Calculated properties

the transition state in the aqueous cleavage of the Ge-H bond of Ge(GeH3)(SiH3)2-H (a cluster model of SiGe) by F⁻, 3 further explicit waters, etchant at 1 mol/L, direct path with no adduct; at this point: Ge-F forms, Ge-H breaks and H transfer; B3LYP-D4/C-PCM; Ge–H distance to the leaving group 2.314 angstrom; magnitude of the imaginary vibrational frequency 195 cm⁻¹; Ge···F distance for the bond being formed 1.895 angstrom; angle between the forming bond and the leaving-group bond 174 deg